Calculated properties

ZrPt3Ge2Si2 [Pm] by DFT (PBEsol) => density 10.77 g/cm³, mean distance to the nearest neighbour 2.454 Å, lattice constant a 6.260 Å, lattice constant b 3.772 Å, lattice constant c 6.339 Å, β of the conventional cell 115.3 °
HfTaNb2Ni4Si8 [I4mm], spins alternating (101) planes by DFT (PBEsol) => density 7.597 g/cm³, mean distance to the nearest neighbour 2.440 Å
monoclinic Ni₃AgPb₂Bi [Cm, no. 8] by r2SCAN meta-GGA => density 11.38 g/cm³, mean distance to the nearest neighbour 2.620 Å, lattice constant a 12.41 Å, lattice constant b 4.284 Å, lattice constant c 5.260 Å, β of the conventional cell 108.7 °
MnAg6Pt2 [Immm], spins alternating (001) planes by DFT (PBEsol) => density 12.68 g/cm³, mean distance to the nearest neighbour 2.740 Å